First-principles data

DFT-PBEsol predicts that Ga₅Al₃As₂Sb₆ (Pm) (+1.6% uniaxial strain along [010]) has a longest As bond length in the first coordination shell of 2.551 Å and an average Poisson strain of -0.427 %. DFT-PBE gives Ga₃PAs₂ (Imm2) (-1.5% uniaxial strain along [001]) a longest As bond length in the first coordination shell of 2.481 Å and an average Poisson strain of 0.456 %. DFT-PBEsol predicts that Li3AsO4 (Pmn21) (-1.2% uniaxial strain along [001]) has a longest As bond length in the first coordination shell of 1.724 Å and an average Poisson strain of 0.270 %. DFT-PBEsol predicts that MnFeGaAs (P2₁) (+0.75% biaxial strain in the (010) plane) has a longest As bond length in the first coordination shell of 2.999 Å and a strain component in the direction normal to (010) of -0.594 %. DFT-PBEsol gives CuAlAs₂P₂ (C2) (-1% biaxial strain in the (001) plane) a longest As bond length in the first coordination shell of 2.529 Å and a strain component in the direction normal to (001) of 0.478 %. DFT-r2SCAN predicts that InGaAl₂AsSb₃ (Pm) (+1% uniaxial strain along [010]) has a longest As bond length in the first coordination shell of 2.577 Å and an average Poisson strain of -0.238 %. DFT-PBE gives Ga₄PAs₂Sb (Pm) (-3.6% biaxial strain in the (001) plane) a longest As bond length in the first coordination shell of 2.508 Å and a strain component in the direction normal to (001) of 2.187 %. DFT-r2SCAN gives GaAlNAs (Pmm2) (-0.75% uniaxial strain along [100]) a longest As bond length in the first coordination shell of 2.378 Å and an average Poisson strain of 0.250 %. DFT-PBEsol predicts that NbMo₃As₄ (Pm) (-1% biaxial strain in the (001) plane) has a longest As bond length in the first coordination shell of 2.926 Å and a strain component in the direction normal to (001) of 0.992 %. DFT-PBE gives TaNbAsP (Imm2) a longest As bond length in the first coordination shell of 2.629 Å. DFT-PBE gives Nb2AsP (Imm2) a longest As bond length in the first coordination shell of 2.629 Å. DFT-PBEsol predicts that Mg₃PAs (Pmm2) (+1.5% biaxial strain in the (010) plane) has a longest As bond length in the first coordination shell of 2.711 Å and a strain component in the direction normal to (010) of -0.789 %. rev-vdW-DF2 gives Sn₂AsI (Pmc2₁) (-0.8% uniaxial strain along [001]) a longest As bond length in the first coordination shell of 2.789 Å and an average Poisson strain of 0.150 %. PBE+D3(BJ) predicts that AsPN₂Cl₄ (Cm) (+4.5% uniaxial strain along [010]) has a longest As bond length in the first coordination shell of 1.753 Å and an average Poisson strain of 0.001 %. DFT-PBE gives In₆GaPAs₆ (Imm2) a longest As bond length in the first coordination shell of 2.671 Å. DFT-r2SCAN predicts that GaB₅As₆ (Pmm2) (-3% uniaxial strain along [001]) has a longest As bond length in the first coordination shell of 2.308 Å and an average Poisson strain of 0.706 %.